First-principles data

## Si2O3Br2 (space group No. 5)
rev-vdW-DF2 results
calculated band gap E_g of an isolated single layer: 5.14 eV

## BeBrF (space group Pnma)
r²SCAN+rVV10 results
calculated band gap E_g of an isolated single layer: 6.61 eV

## HgCdOCl2 (space group P3m1)
rev-vdW-DF2 results
calculated band gap E_g of an isolated single layer: 1.86 eV

## CaCl2 (space group P-3m1)
vdW-DF3-opt2 results
calculated band gap E_g of an isolated single layer: 5.72 eV